When the ligand transfer F* + HfCl4 → Cl* + HfFCl3, which hands Cl to a top Si atom (originally bonded to 3 O and 1 F) on alpha-cristobalite SiO<sub>2</sub> (101) surface bearing 4.9 F per square nanometre (1.63 nm² supercell) is calculated with transition-state theory on RPBE//r2SCAN+rVV10 (remark: r2SCAN+rVV10 missed its lab check on barriers; a higher saddle may lie on the way), the lg(r/s⁻¹) per free surface site at 150 °C, starting from the gas at a pressure of 1 Torr is -21.3, the lg(r/s⁻¹) per free surface site at 250 °C, starting from the gas at a pressure of 1 Torr is -17.2 and the lg(r/s⁻¹) per free surface site at 350 °C, starting from the gas at a pressure of 1 Torr is -14.4. When the etch step (*N)3SiF + HCl(g) → (*N)2SiClF + *NH (HCl breaking the Si-N back bond) on β-Si<sub>3</sub>N<sub>4</sub>(10-10) with surface group densities of 4.5 nm⁻² for NH<sub>2</sub> and 4.5 nm⁻² for NH (cell area 1.32 nm²) is calculated with transition-state theory on HSE06-D3(BJ)//r2SCAN+rVV10 with a ωB97M-V cluster correction (remark: r2SCAN+rVV10 missed its lab check on barriers; a higher saddle may lie on the way), the log10 of the rate of passage through the TS in s⁻¹ per free site from the gas-phase reactant at 1 Torr and 600 °C is -4.0. We ran transition-state theory on RPBE//r2SCAN+rVV10 on the etch step (*Ge)(*GeH)GeF2 + H2O(g) → (*Ge)GeF2(OH) + *GeH2 (H2O breaking the Ge-Ge chain bond; once the site has reacted with 1 HF) on Ge(110), with one H on each top Ge atom (1.36 nm² cell) (remark: r2SCAN+rVV10 missed its lab check on barriers) and found that its log10 of the rate of passage through the TS in s⁻¹ per free site from the gas-phase reactant at 1 Torr and 25 °C is -26.6, its log10 of the rate of passage through the TS in s⁻¹ per free site from the gas-phase reactant at 1 Torr and 250 °C is -14.4 and its log10 of the rate of passage through the TS in s⁻¹ per free site from the gas-phase reactant at 1 Torr and 600 °C is -7.8. When the etch step (*Ge)(*Si)(*SiF)GeF + HF(g) → (*Ge)(*Si)GeF2 + *SiHF (HF breaking the Ge-Si dimer bond) on Si0.5Ge0.5(100)-(2×1), with one F on each dimer atom (at the Ge that starts bonded to F at 1.75, Si at 2.40, Si at 2.47 and Ge at 2.44 Å, whose 2.47 Å bond breaks, 1.22 nm² cell) is calculated with transition-state theory on HSE06-D3(BJ)//r2SCAN+rVV10 with a ωB97M-V cluster correction (remark: r2SCAN+rVV10 missed its lab check on barriers; one random arrangement of the alloy), the log10 of the rate of passage through the TS in s⁻¹ per free site from the gas-phase reactant at 1 Torr and 25 °C is -18.6, the log10 of the rate of passage through the TS in s⁻¹ per free site from the gas-phase reactant at 1 Torr and 250 °C is -9.2, the log10 of the rate of passage through the TS in s⁻¹ per free site from the gas-phase reactant at 1 Torr and 600 °C is -4.2, the log10 of the rate constant in s⁻¹ for reaction from the adsorbed state at 25 °C is -16.2, the log10 of the rate constant in s⁻¹ for reaction from the adsorbed state at 250 °C is -3.7 and the log10 of the rate constant in s⁻¹ for reaction from the adsorbed state at 600 °C is 3.0. When the etch step (*Si)3SiCl + HF(g) → (*Si)2SiClF + *SiH (HF breaking the Si-Si back bond) on H/Si(111) at a coverage of one H on every top-layer Si atom (cell area 1.15 nm²) is calculated with transition-state theory on r2SCAN+rVV10 (remark: this method missed its lab check on barriers; other bonds change too), the log10 of the rate of passage through the TS in s⁻¹ per free site from the gas-phase reactant at 1 Torr and 25 °C is -25.0, the log10 of the rate of passage through the TS in s⁻¹ per free site from the gas-phase reactant at 1 Torr and 250 °C is -12.9, the log10 of the rate of passage through the TS in s⁻¹ per free site from the gas-phase reactant at 1 Torr and 600 °C is -6.4, the log10 of the rate constant in s⁻¹ for reaction from the adsorbed state at 25 °C is -19.3 and the log10 of the rate constant in s⁻¹ for reaction from the adsorbed state at 250 °C is -5.9. We ran transition-state theory on rev-vdW-DF2//r2SCAN+rVV10 on the ligand transfer F* + SiCl(CH3)3 → Cl* + SiF(CH3)3, which hands Cl to a top Al atom (originally bonded to 2 O and 2 F) on amorphous-phase Al<sub>2</sub>O<sub>3</sub>, θ(F) = 7.2 nm⁻² (1.11 nm² supercell) (remark: r2SCAN+rVV10 missed its lab check on barriers; one patch of a glass that a learned potential made; the barrier may be largely the molecule's release from another site; the surface is metastable, as it has a lower form) and found that its lg(r/s⁻¹) per free surface site at 150 °C, starting from the gas at a pressure of 1 Torr is -3.4, its lg(r/s⁻¹) per free surface site at 250 °C, starting from the gas at a pressure of 1 Torr is -2.8, its lg(r/s⁻¹) per free surface site at 350 °C, starting from the gas at a pressure of 1 Torr is -2.3, its log10 of the rate constant (s⁻¹) from the adsorbed state at 150 °C is 0.0, its log10 of the rate constant (s⁻¹) from the adsorbed state at 250 °C is 2.2 and its log10 of the rate constant (s⁻¹) from the adsorbed state at 350 °C is 3.7. We ran transition-state theory on RPBE//r2SCAN+rVV10 on the etch step SF4(g) → 2 F (each on 1 In) + SF2 (on 1 As) (SF4 breaking its S-F bond) on unpassivated InAs(110) surface (1.57 nm² supercell) (remark: not checked against measurements; the saddle may be that of another motion) and found that its lg(r/s⁻¹) per free surface site at 25 °C, starting from the gas at a pressure of 1 Torr is -3.8, its lg(r/s⁻¹) per free surface site at 250 °C, starting from the gas at a pressure of 1 Torr is -1.8 and its lg(r/s⁻¹) per free surface site at 600 °C, starting from the gas at a pressure of 1 Torr is -0.5. When the reaction GeH4(g) → GeH3* + H* (dissociative adsorption; GeH3 goes to the Ga atom and H to the Sb atom) at two bonded surface atoms (bare Ga and bare Sb) on bare GaSb(110) (1.58 nm² supercell) is calculated with transition-state theory on rev-vdW-DF2//r2SCAN+rVV10 (remark: r2SCAN+rVV10 missed its lab check on barriers), the log rate (base 10, s⁻¹ per free site) with the gas at 1 Torr as the initial state, at 400 °C is -1.8, the log rate (base 10, s⁻¹ per free site) with the gas at 1 Torr as the initial state, at 550 °C is -0.8, the log rate (base 10, s⁻¹ per free site) with the gas at 1 Torr as the initial state, at 700 °C is 0.0, the log10 of the rate constant in s⁻¹ from the adsorbed state at 400 °C is 5.6, the log10 of the rate constant in s⁻¹ from the adsorbed state at 550 °C is 6.9 and the log10 of the rate constant in s⁻¹ from the adsorbed state at 700 °C is 7.8. We ran transition-state theory on r2SCAN+rVV10 on the reaction H2 → H* + H* (dissociative adsorption) on bare GaAs film surface, (110) orientation (1.35 nm² supercell) (remark: this method missed its lab check on barriers) and found that its log rate (base 10, s⁻¹ per free site) with the gas at 1 Torr as the initial state, at 100 °C is -12.1, its log rate (base 10, s⁻¹ per free site) with the gas at 1 Torr as the initial state, at 200 °C is -8.8, its log rate (base 10, s⁻¹ per free site) with the gas at 1 Torr as the initial state, at 300 °C is -6.6 and its log rate (base 10, s⁻¹ per free site) with the gas at 1 Torr as the initial state, at 400 °C is -5.0.